3C-SiC [F-43m], Mn on Si's site, 3C polytype, charge -2, spin 5/2, about Td symmetry, nucleus: C with 3 Si at 1.82 Å and 1 Mn at 2.06 Å, 2.06 Å from the atom with the most spin, mean of 4 alike; PBEsol on HSE06 geometries; isotropic HFCC for ¹³C: -5.53 MHz; dipolar ¹³C hyperfine coupling constant T (A∥ = a_iso + 2T): 1.07 MHz; net spin within the atom's Voronoi cell: 0.055 electrons
C [Fd-3m], S on C's site next to S on C's site, charge +1, spin 1/2, about C2h symmetry, nucleus: C with 4 C at 1.53 to 1.57 Å, 2.55 Å from the atom with the most spin, mean of 4 alike; r2SCAN on HSE06 geometries (remark: in a test radical the isotropic part was over 25% off the all-electron value); isotropic HFCC for ¹³C: 7.05 MHz; dipolar ¹³C hyperfine coupling constant T (A∥ = a_iso + 2T): 0.70 MHz